Within PET-MAD-S 1.6 (machine-learned potential), Ta2NbWO8 (Imm2) is found to have an atomic volume of 11.6 Å^3/atom.
Within r²SCAN, BaCr2Nb2O9 (Cmc21, orthorhombic) is found to have a maximum local spin moment of 2.920 μB.
Within SevenNet-l3i5 (machine-learned potential), Cs2SeBr3I3 (R3m, rhombohedral) is found to have an elastic constant C44 of 2.44 GPa, a ν_H of 0.328, an isotropic aggregate V_P of 1.559 km s⁻¹, a transverse elastic wave velocity in the polycrystal of 0.789 km s⁻¹ and an elastic Debye temperature θ_D of 74.85 K.
Hf2TaTiO8 (Pmm2, orthorhombic) was studied in GGA-PBEsol, where its atomic volume equals 10.5 Å^3/atom.
Within GGA-PBEsol, PdNiSi4 (R-3m, rhombohedral) is found to have a DOS near E_F (about ±0.2 eV) of 0.339 states/eV per atom.
YPt2InP (P4/nmm, tetragonal) was studied in GGA-PBE, where its atomic volume equals 19.9 Å^3/atom.
HfO2 (Pca21) (-2% uniaxial strain along [100]) was studied in GGA-PBEsol, where its cell parameter a equals 5.101 Å, its lattice parameter b equals 5.032 Å, its unit cell dimension c equals 5.042 Å, its theoretical density equals 10.80 g/cm3, its average nearest-neighbor distance ⟨d_NN⟩ equals 2.055 Å and its minimum first-shell distance around Hf equals 2.028 Å. In the lab, unstrained HfO2 (tetragonal, P42/nmc) shows a density of 10 g/cm³ (high-temperature form).
Within GGA-PBEsol, Lu2Sc2Si3 (P-6m2, hexagonal) (at 2 GPa) is found to have a volume change of -2.729 %.
Within PBE0@PBE, YLuO3 (P3m1, trigonal) (ε_biax = -3% in the (0001) plane, all other strains zero) is found to have a computed energy gap of 7.05 eV.
Cu4In3ScO8 (P2/m, monoclinic) was studied in GGA-PBEsol (remark: doubtful), where its hole effective mass m_h* harmonically averaged over directions equals 2.956 m_0.
YInN2 (C2/m, monoclinic) was studied in SevenNet-0 (machine-learned potential) (remark: without LO-TO splitting), where its maximum zone-center phonon frequency (no LO-TO splitting) equals 547 cm^-1.
Within revPBE, LaNiHgSi (Cmmm, orthorhombic) (ε_biax = +2% in the (001) plane, all other strains zero) is found to have a DOS near E_F (about ±0.2 eV) of 0.705 states/eV per atom.